Computed values

With r2SCAN, we obtain for carbon on the oxygen site with added hydrogen near the interface of a-HfO2 on a-InGaZnO4 (d_int = 1.0 Å (in a-InGaZnO4, from interface #2)) (remark: one site in one model; includes a wider rearrangement of the stack; not checked against measurements) an E_bind of H (isolated-atom reference, positive = stable against loss of the atom), same charge +3 with and without the atom of 3.42 eV, an E_bind of H (isolated-atom reference, positive = stable against loss of the atom), same charge +2 with and without the atom of 2.74 eV and an E_bind of H (isolated-atom reference, positive = stable against loss of the atom), same charge +1 with and without the atom of 3.53 eV.
Calculations on cyclo[CCHCH2CHCCHCH2CH](ads) + O(ads) → cyclo[CCCH2CHCCHCH2CH](ads) + OH(ads) on Pt(111) with r²SCAN+rVV10//rev-vdW-DF2 (remark: the same calculation in rev-vdW-DF2 missed its lab check) yield an activation energy relative to the separately adsorbed reactants of 1.65 eV.
Calculations on dicobalt hexacarbonyl tert-butylacetylene adsorbed on Si(100)-(2×1), with one NH2 and one H on each dimer, and every NH2 on the same side of the row (coverage 0.42 per nm², intact) with HSE06-D3//r²SCAN+rVV10 (remark: not checked against measurements) yield an adsorption energy (negative if bound) of -0.78 eV.
Calculations on a Co_i center in Al2MgO4 spinel [Fd-3m] with r²SCAN with HSE06 band edges (remark: a lower state may be missing; less sure for a partly filled d or f shell; an unsure finite-size correction; the carriers may be the host's own; a charge may not be stable; the host's gap may be too narrow) yield a transition level ε(4+/3+) measured from the VBM of 0.34 eV and a transition level ε(4+/3+) measured down from the CBM of 6.85 eV.
With PBEsol + Kubo-Greenwood, we obtain for site-exchange disorder in AlCo [Pm-3m] (order parameter η = 0.91 (η = 1 ordered, η = 0 random), parallel initial spins, ions fixed at their sites, isotropic average over directions) (remark: not checked against measurements; from only two cells; a cell was relaxed with other moments than it ended with) a residual resistivity ρ_↑ of the spin channel parallel to the initial magnetic moments of 160 micro-ohm cm and a ρ0↓ (↓ = spin antiparallel to the starting moments) of 410 micro-ohm cm.
Calculations on a shorted FeCAP made of (001)-oriented Pca21 HfO2 and Pd(111) electrodes (thickness 8 cation planes, fcc-Pd strained in plane to the ferroelectric, atomically sharp interfaces, monodomain, polarization with respect to the cubic fluorite phase) with PBEsol in Quantum ESPRESSO on r²SCAN+rVV10 geometries (remark: the same calculation in HSE06 missed its lab check; the electrode is strained by up to 5.3%; an electrode reconstructed) yield an n-type SBH (polarization away from the interface) of 2.41 eV, an electron SBH at the interface on the head side of the polarization vector of 3.12 eV, a Schottky barrier for holes ΦBp (P away from the contact) of 2.04 eV and a hole barrier height for polarization directed toward the interface of 1.32 eV.
With r2SCAN, we obtain for a Ga atom (bonded to 4 O; to 5 O without the defect; 2.04 Å from the defect) at an O vacancy (charge +2; the missing O was bonded to 2 In, 1 Ga and 1 Zn; nearest metals Ga at 2.0 Å, In at 2.1 Å, Zn at 2.2 Å, In at 2.2 Å and In at 3.4 Å) in In-Ga-Zn oxide (amorphous, 3:2:1 metal atomic ratio) (remark: such values missed their lab check; a learned potential made the glass; the sign means little, as η is near 1) a ⁷¹Ga quadrupole coupling C_Q (eQV_zz/h) of -24.6 MHz and an EFG asymmetry parameter η of 0.91.
Calculations on the O_N–O_N pair in hexagonal BN (at the measured lattice, charge +1, spin 1/2, about Cs symmetry, nucleus: N with 3 B at 1.43 to 1.48 Å, 2.9 Å from the atom with the most spin) with r²SCAN on HSE06 geometries (remark: in a test radical the isotropic part was over 25% off the all-electron value) yield a ¹⁴N isotropic hyperfine coupling constant of 1.27 MHz and a dipolar hyperfine coupling T of ¹⁴N (A∥ = A_iso + 2T) of 0.22 MHz.